Calculated properties

| formula | case | method | remark | E_seg, L8 → L1 (negative if favorable) [eV] | segregation energy from the eighth atomic layer to the second atomic layer (a fourfold site next to two anions) (negative if favourable) [eV] | segregation energy from the eighth atomic layer to the second atomic layer (a threefold site next to one anion) (negative if favourable) [eV] | 8th-to-4th-layer segregation energy (negative if favourable) [eV] | energy of segregation from the 8th to the 6th atomic layer (negative when favoured) [eV] |
|---|---|---|---|---|---|---|---|---|
| clean AlAs(001)-c(4×4)β surface | neutral P atom on As's site, 1.28 nm² simulation cell | RPBE//r²SCAN+rVV10 | r2SCAN+rVV10 missed its lab check | 0.56 | 0.17 | 0.27 | -0.09 | 0.01 |